DFT results

- Sc2TeSe2 (#71), neutral tellurium monovacancy (V_Te), Te-rich: r2SCAN+rVV10 unrelaxed E_form 3.72 eV
- LuSeAt (Pmmn): HSE theoretical band gap energy Eg of the free-standing monolayer 2.92 eV
- aluminum oxide Al2O3 (#33), substitutional titanium impurity at the aluminum site (Ti_Al), site 4a at 0.17 0.03 0: HSE (0/+) thermodynamic transition level above the valence band edge 3.84 eV, donor ionization energy (0/+) 3.16 eV, acceptor ionization energy (−/0) 6.15 eV, (−/0) thermodynamic transition level below the conduction band edge 0.85 eV
- strontium yttrium sulfide SrY2S4 (#63), substitutional chlorine impurity at the sulfur site (Cl_S), site 4c at 0 0.45 0.25: HSE (0/+) thermodynamic transition level above the valence band edge 2.22 eV, donor ionization energy (0/+) 0.02 eV
- Lu0.25Tb0.75VO4 (I41/amd), random alloy: r²SCAN average Lu–O nearest-neighbor distance 2.34 angstrom, average Tb–O nearest-neighbor distance 2.37 angstrom
- zinc-blende GaN, substitutional iron impurity at the gallium site (Fe_Ga), in the growth that favours it most: r2SCAN with HSE06 band edges formation energy with the Fermi level at midgap 1.45 eV
- cobalt arsenide CoAs2 (#14), substitutional tellurium impurity at the arsenic site (Te_As), site 4e at 0.35 0.63 0.13, in the growth that favours it most: r2SCAN with HSE06 band edges formation energy at the VBM for charge state +1 -0.04 eV, formation energy at the VBM for charge state 0 0.23 eV
- AuGaS2 (Cc), Au vacancy: r2SCAN with HSE06 band edges acceptor ionization energy (−/0) 0.07 eV, (−/0) thermodynamic transition level below the conduction band edge 2.07 eV
- strontium vanadium oxide SrV3O8 (#12), (101) surface plane, 2 O termination above 2 O and V, from the bulk band edges: r2SCAN+U electron affinity χ 5.54 eV
- scandium iridium oxide Sc2IrO6 (#136), (110) surface plane, O termination above 2 O, from the bulk band edges: r²SCAN electron affinity χ 6.42 eV
- brucite-type Ni(OH)2(01-13) slab, 0.5 H (out of NiH2) termination above a half-occupied layer of O, Ni0.5H0.5 (out of NiH2), a half-occupied layer of O, a half-occupied layer of O, Ni0.5H1.5 (out of NiH2), a half-occupied layer of O, O, NiH1.5 (out of NiH2) and O, from the bulk band edges: r2SCAN+U+rVV10 electron affinity χ 0.71 eV
- mercury beryllium telluride Hg2BeTe3 (#36), substitutional lanthanum impurity at the mercury site (La_Hg), in the growth that favours it most: r2SCAN+rVV10 with HSE06 band edges (remark: further charges may be stable) formation energy at the VBM for charge state +1 1.04 eV, formation energy at the VBM for charge state -1 3.13 eV
- MnTe2S6(10-1) slab (#12), a half-occupied layer of S termination above a half-occupied layer of Te, a half-occupied layer of S, a half-occupied layer of Mn, a half-occupied layer of S, a half-occupied layer of Te, a half-occupied layer of S and S, from the bulk band edges: r2SCAN+rVV10 electron affinity χ 5.11 eV
- Ba2CuTeO6(111) slab (#2), Ba termination above O, from the bulk band edges: HSE IP 5.42 eV
- cubic BAs (#216), boron–arsenic divacancy (V_B–V_As): r²SCAN (remark: v_As–v_B(-2) can rearrange into a lower defect; v_As–v_B can rearrange into a lower defect) (3−/2−) thermodynamic transition level above the valence band edge 1.49 eV
- zincite (ZnO), oxygen divacancy (V_O–V_O): HSE (remark: v_O–v_O(+4) may not be converged) (2+/4+) thermodynamic transition level above the valence band edge 0.74 eV, (2+/4+) thermodynamic transition level below the conduction band edge 1.79 eV